Relaxed structures from a DFT study of the reaction PH3(g) → PH2* + H* (dissociative adsorption; PH2 goes to the Ga atom and H to the Sb atom) at two bonded surface atoms (bare Ga and bare Sb) on clean GaSb(110)

They can include metastable forms and reference structures, such as a clean host or a free molecule. Learned potentials proposed many of the starting structures, and made any amorphous part.

A slab (Ga30H15PSb30), relaxed in r2SCAN+rVV10 with the first 24 atoms held:
76
Lattice="12.9505 0 0 0 12.2098 0 0 0 25" pbc="T T F"
H 2.158 3.586 6
H 6.475 3.586 6
H 10.792 3.586 6
H 2.158 9.691 6
H 6.475 9.691 6
H 10.792 9.691 6
H 0 0.906 6.122
H 4.317 0.906 6.122
H 8.634 0.906 6.122
H 0 7.011 6.122
H 4.317 7.011 6.122
H 8.634 7.011 6.122
Ga 0 0 7.404
Ga 4.317 0 7.404
Ga 8.634 0 7.404
Sb 2.158 4.579 7.404
Sb 6.475 4.579 7.404
Sb 10.792 4.579 7.404
Ga 0 6.105 7.404
Ga 4.317 6.105 7.404
Ga 8.634 6.105 7.404
Sb 2.158 10.684 7.404
Sb 6.475 10.684 7.404
Sb 10.792 10.684 7.404
Ga 2.157 2.974 9.521
Ga 6.476 2.975 9.521
Ga 10.792 2.973 9.52
Ga 2.162 9.075 9.517
Ga 6.471 9.075 9.517
Ga 10.792 9.074 9.516
Sb 0 1.447 9.574
Sb 4.317 1.449 9.574
Sb 8.634 1.447 9.574
Sb 4.317 7.546 9.577
Sb 0.001 7.553 9.575
Sb 8.632 7.553 9.575
Sb 2.157 4.481 11.709
Sb 6.476 4.481 11.709
Sb 10.792 4.483 11.708
Ga 0.001 6.015 11.706
Ga 4.317 6.011 11.707
Ga 8.632 6.016 11.707
Sb 2.161 10.582 11.706
Sb 6.472 10.582 11.706
Sb 10.791 10.575 11.706
Ga 4.316 12.122 11.704
Ga 8.634 12.108 11.697
Ga 12.948 12.108 11.697
Sb 0.002 1.461 13.834
Sb 4.316 1.486 13.839
Sb 8.632 1.462 13.834
Ga 2.147 3.014 13.937
Ga 6.485 3.015 13.938
Ga 10.792 2.995 13.922
Sb 4.316 7.537 13.852
Sb 0.005 7.563 13.861
Sb 8.628 7.563 13.861
Ga 2.175 9.096 13.923
Ga 6.458 9.095 13.923
Ga 10.792 9.097 13.93
Ga 0.003 5.556 15.541
Ga 8.63 5.556 15.541
Ga 4.318 11.699 15.512
Ga 8.649 11.683 15.52
Ga 12.935 11.682 15.52
Ga 4.314 5.715 15.747
Sb 2.156 4.261 16.279
Sb 6.475 4.264 16.279
Sb 10.791 4.262 16.275
Sb 2.159 10.408 16.259
Sb 6.476 10.407 16.259
Sb 10.792 10.376 16.284
P 4.308 7.051 17.829
H 3.223 7.901 18.13
H 5.381 7.92 18.123
H 4.319 6.241 18.982

A slab (Ga30H15PSb30), relaxed in r2SCAN+rVV10 with the first 24 atoms held:
76
Lattice="12.9505 0 0 0 12.2098 0 0 0 25" pbc="T T F"
H 2.158 3.586 6
H 6.475 3.586 6
H 10.792 3.586 6
H 2.158 9.691 6
H 6.475 9.691 6
H 10.792 9.691 6
H 0 0.906 6.122
H 4.317 0.906 6.122
H 8.634 0.906 6.122
H 0 7.011 6.122
H 4.317 7.011 6.122
H 8.634 7.011 6.122
Ga 0 0 7.404
Ga 4.317 0 7.404
Ga 8.634 0 7.404
Sb 2.158 4.579 7.404
Sb 6.475 4.579 7.404
Sb 10.792 4.579 7.404
Ga 0 6.105 7.404
Ga 4.317 6.105 7.404
Ga 8.634 6.105 7.404
Sb 2.158 10.684 7.404
Sb 6.475 10.684 7.404
Sb 10.792 10.684 7.404
Ga 2.159 2.961 9.499
Ga 6.472 2.974 9.518
Ga 10.792 2.97 9.52
Ga 2.167 9.079 9.522
Ga 6.473 9.076 9.516
Ga 10.79 9.077 9.516
Sb -0.001 1.44 9.58
Sb 4.318 1.44 9.579
Sb 8.631 1.45 9.571
Sb 4.319 7.546 9.586
Sb 0.002 7.559 9.57
Sb 8.633 7.552 9.576
Sb 2.165 4.493 11.661
Sb 6.474 4.48 11.702
Sb 10.784 4.487 11.705
Ga 4.329 6.024 11.734
Ga 8.624 6.02 11.713
Ga 12.945 6.01 11.691
Sb 2.163 10.567 11.726
Sb 6.483 10.578 11.706
Sb 10.782 10.585 11.7
Ga 0.002 12.102 11.709
Ga 4.321 12.105 11.709
Ga 8.632 12.125 11.7
Sb 8.623 1.471 13.842
Sb 12.94 1.463 13.849
Ga 2.176 2.939 13.802
Sb 12.943 7.6 13.818
Sb 4.355 1.456 13.853
Ga 6.487 3.049 13.945
Ga 10.785 3.006 13.921
Sb 4.337 7.504 13.908
Sb 8.617 7.55 13.877
Ga 6.449 9.097 13.924
Ga 10.764 9.113 13.921
Ga 2.213 9.085 13.958
Ga 12.76 5.653 15.528
Ga 0.003 11.662 15.516
Ga 4.308 11.661 15.535
Ga 8.631 11.676 15.516
Ga 8.589 5.547 15.574
Sb 2.215 4.619 15.866
Ga 4.536 6.039 16.116
Sb 6.462 4.233 16.306
Sb 10.745 4.235 16.315
Sb 2.149 10.378 16.3
Sb 6.478 10.385 16.271
Sb 10.789 10.383 16.272
H 2.015 3.53 17.164
P 4.226 7.294 18.076
H 5.62 7.518 18.239
H 4.257 6.119 18.881

A slab (Ga30H15PSb30), relaxed in r2SCAN+rVV10 with the first 24 atoms held:
76
Lattice="12.9505 0 0 0 12.2098 0 0 0 25" pbc="T T F"
H 2.158 3.586 6
H 6.475 3.586 6
H 10.792 3.586 6
H 2.158 9.691 6
H 6.475 9.691 6
H 10.792 9.691 6
H 0 0.906 6.123
H 4.317 0.906 6.123
H 8.634 0.906 6.123
H 0 7.011 6.123
H 4.317 7.011 6.123
H 8.634 7.011 6.123
Ga 0 0 7.404
Ga 4.317 0 7.404
Ga 8.634 0 7.404
Sb 2.158 4.579 7.404
Sb 6.475 4.579 7.404
Sb 10.792 4.579 7.404
Ga 0 6.105 7.404
Ga 4.317 6.105 7.404
Ga 8.634 6.105 7.404
Sb 2.158 10.684 7.404
Sb 6.475 10.684 7.404
Sb 10.792 10.684 7.404
Ga 2.158 2.955 9.489
Ga 6.474 2.973 9.52
Ga 10.79 2.969 9.521
Ga 2.166 9.079 9.522
Ga 6.474 9.078 9.518
Ga 10.787 9.079 9.518
Sb 4.32 1.439 9.581
Sb 8.63 1.446 9.574
Sb 12.948 1.438 9.581
Sb 4.32 7.549 9.582
Sb -0.001 7.562 9.57
Sb 8.633 7.551 9.579
Sb 2.163 4.502 11.632
Sb 6.475 4.478 11.706
Sb 10.786 4.48 11.71
Ga 4.332 6.023 11.72
Ga 8.627 6.017 11.716
Ga 12.94 6.011 11.689
Sb 2.162 10.565 11.727
Sb 6.481 10.576 11.711
Sb 10.782 10.586 11.706
Ga 0.004 12.101 11.711
Ga 4.321 12.105 11.714
Ga 8.628 12.125 11.709
Ga 2.181 2.969 13.773
Sb 12.946 7.582 13.828
Sb 0.008 1.462 13.852
Sb 4.347 1.465 13.854
Sb 8.616 1.474 13.853
Ga 10.791 2.991 13.925
Sb 4.331 7.49 13.896
Sb 8.616 7.554 13.876
Ga 6.439 9.093 13.931
Ga 10.771 9.106 13.926
Ga 6.478 3.056 13.96
Ga 2.211 9.075 13.954
Ga 12.769 5.624 15.537
Ga 0.013 11.658 15.522
Ga 8.626 11.67 15.521
Ga 8.59 5.555 15.576
Ga 4.31 11.683 15.552
Sb 2.226 4.588 15.877
Ga 4.535 6.04 16.103
Sb 6.461 4.249 16.325
Sb 10.74 4.223 16.319
Sb 2.161 10.37 16.292
Sb 6.472 10.378 16.282
Sb 10.793 10.387 16.272
H 0.812 2.31 17.174
H 4.313 6.945 17.351
P 2.131 2.688 17.558
H 1.659 3.481 18.638

A slab (Ga30H15PSb30), relaxed in r2SCAN+rVV10 with the first 24 atoms held:
76
Lattice="12.9505 0 0 0 12.2098 0 0 0 25" pbc="T T F"
H 2.158 3.586 6
H 6.475 3.586 6
H 10.792 3.586 6
H 2.158 9.691 6
H 6.475 9.691 6
H 10.792 9.691 6
H 0 0.906 6.123
H 4.317 0.906 6.123
H 8.634 0.906 6.123
H 0 7.011 6.123
H 4.317 7.011 6.123
H 8.634 7.011 6.123
Ga 0 0 7.404
Ga 4.317 0 7.404
Ga 8.634 0 7.404
Sb 2.158 4.579 7.404
Sb 6.475 4.579 7.404
Sb 10.792 4.579 7.404
Ga 0 6.105 7.404
Ga 4.317 6.105 7.404
Ga 8.634 6.105 7.404
Sb 2.158 10.684 7.404
Sb 6.475 10.684 7.404
Sb 10.792 10.684 7.404
Ga 2.158 2.956 9.49
Ga 6.474 2.973 9.52
Ga 10.791 2.97 9.521
Ga 2.166 9.079 9.521
Ga 6.475 9.078 9.518
Ga 10.787 9.08 9.519
Sb 4.319 1.44 9.58
Sb 8.631 1.447 9.574
Sb 12.948 1.439 9.579
Sb 4.32 7.549 9.582
Sb -0.001 7.561 9.57
Sb 8.633 7.551 9.579
Sb 2.165 4.497 11.639
Sb 6.475 4.478 11.706
Sb 10.786 4.481 11.71
Ga 4.33 6.021 11.721
Ga 8.627 6.017 11.716
Ga 12.943 6.009 11.688
Sb 2.162 10.567 11.726
Sb 6.481 10.576 11.711
Sb 10.779 10.587 11.707
Ga 0.002 12.101 11.709
Ga 4.32 12.106 11.713
Ga 8.627 12.128 11.71
Ga 2.174 2.956 13.784
Sb 12.944 7.589 13.821
Sb -0.001 1.458 13.852
Sb 4.349 1.462 13.856
Sb 8.614 1.476 13.856
Ga 10.788 2.996 13.928
Sb 4.33 7.491 13.896
Sb 8.618 7.55 13.877
Ga 6.442 9.088 13.927
Ga 10.768 9.109 13.927
Ga 6.477 3.061 13.962
Ga 2.212 9.077 13.951
Ga 12.771 5.637 15.532
Ga 0.013 11.657 15.523
Ga 4.319 11.664 15.534
Ga 8.628 11.671 15.52
Ga 8.59 5.553 15.583
Sb 2.219 4.591 15.873
Ga 4.519 6.047 16.108
Sb 10.746 4.231 16.321
Sb 6.45 4.257 16.324
Sb 2.164 10.369 16.292
Sb 6.477 10.371 16.278
Sb 10.792 10.384 16.276
H 0.976 2.178 17.094
H 3.019 2.128 17.314
H 4.306 6.948 17.36
P 1.954 2.947 17.792
